Computed values

With r²SCAN shifted to the HSE06 gap + SOC, we obtain for Y3BiS6 (R-3) a static index of refraction (electronic only) of 2.60, a high-frequency dielectric constant of 6.74, a refractive index at 589 nm of 2.89, a long-wavelength birefringence of 0.045, an optical anisotropy Δn (589 nm) of 0.080 and a photon energy at which the direct absorption coefficient reaches 1 μm⁻¹ of 2.45 eV.
Calculations on monoclinic Sr3Sc2Bi4 (C2/m, #12) with r²SCAN shifted to the HSE06 gap + SOC yield a static index of refraction (electronic only) of 3.57, a high-frequency dielectric constant of 12.7, a refractive index at 589 nm of 3.51, a long-wavelength birefringence of 0.483, an optical anisotropy Δn (589 nm) of 0.484 and a photon energy at which the direct absorption coefficient reaches 1 μm⁻¹ of 0.90 eV.
With r²SCAN+U shifted to the HSE06 gap, we obtain for triclinic La2MgMoO6 (P-1, #2) a static index of refraction (electronic only) of 2.20, a high-frequency dielectric constant of 4.85, a refractive index at 589 nm of 2.28, a long-wavelength birefringence of 0.089, an optical anisotropy Δn (589 nm) of 0.108 and a photon energy at which the direct absorption coefficient reaches 1 μm⁻¹ of 3.46 eV.
With r²SCAN+rVV10 shifted to the HSE06 gap, we obtain for monoclinic Ba2InTaS6 (P21/c, #14) a static index of refraction (electronic only) of 2.94, a high-frequency dielectric constant of 8.65, a refractive index at 589 nm of 3.76, a long-wavelength birefringence of 0.023, an optical anisotropy Δn (589 nm) of 0.090 and a photon energy at which the direct absorption coefficient reaches 1 μm⁻¹ of 1.89 eV.
With r²SCAN shifted to the HSE06 gap, we obtain for CsK2MnH6 (I4/mmm) a static index of refraction (electronic only) of 1.79, a high-frequency dielectric constant of 3.19, a refractive index at 589 nm of 1.85, a long-wavelength birefringence of 0.040, an optical anisotropy Δn (589 nm) of 0.052 and a photon energy at which the direct absorption coefficient reaches 1 μm⁻¹ of 3.47 eV.
Calculations on monoclinic LaSiF7 (P21/m, #11) with r²SCAN shifted to the HSE06 gap yield a static index of refraction (electronic only) of 1.43, a high-frequency dielectric constant of 2.04, a refractive index at 589 nm of 1.43, a long-wavelength birefringence of 0.019, an optical anisotropy Δn (589 nm) of 0.020 and a constringence of 130.
Calculations on triclinic ferrous hydrazinium sulfate (P-1, #2) with r²SCAN+U+rVV10 shifted to the HSE06 gap yield a static index of refraction (electronic only) of 1.64, a high-frequency dielectric constant of 2.70, a refractive index at 589 nm of 1.66, a long-wavelength birefringence of 0.018, an optical anisotropy Δn (589 nm) of 0.019 and a constringence of 66.
Calculations on tetragonal MgCrSi4O10 (P4/ncc, #130) with r²SCAN+U shifted to the HSE06 gap yield a static index of refraction (electronic only) of 1.62, a high-frequency dielectric constant of 2.61, a refractive index at 589 nm of 1.63, a long-wavelength birefringence of 0.003, an optical anisotropy Δn (589 nm) of 0.005 and a constringence of 62.
With r²SCAN+rVV10 shifted to the HSE06 gap, we obtain for monoclinic Ir(SH)S (P21/m, #11) a static index of refraction (electronic only) of 2.76, a high-frequency dielectric constant of 7.64, a refractive index at 589 nm of 3.01, a long-wavelength birefringence of 0.265, an optical anisotropy Δn (589 nm) of 0.312 and a photon energy at which the direct absorption coefficient reaches 1 μm⁻¹ of 2.56 eV.
With r²SCAN shifted to the HSE06 gap, we obtain for rhombohedral PbTiF6 (R-3m, #166) a static index of refraction (electronic only) of 1.75, a high-frequency dielectric constant of 3.06, a refractive index at 589 nm of 1.77, a long-wavelength birefringence of 0.036, an optical anisotropy Δn (589 nm) of 0.038 and a constringence of 41.
Calculations on rhombohedral K3Ac3US8 (R-3m, #166) with r²SCAN+rVV10 shifted to the HSE06 gap yield a static index of refraction (electronic only) of 1.98, a high-frequency dielectric constant of 3.91, a refractive index at 589 nm of 2.03, a long-wavelength birefringence of 0.126, an optical anisotropy Δn (589 nm) of 0.147 and a constringence of 23.
Calculations on triclinic C6H10N8O5 (P-1, #2) with r²SCAN+rVV10 shifted to the HSE06 gap yield a static index of refraction (electronic only) of 1.72, a high-frequency dielectric constant of 2.97, a refractive index at 589 nm of 1.75, a long-wavelength birefringence of 0.369, an optical anisotropy Δn (589 nm) of 0.406 and a constringence of 31.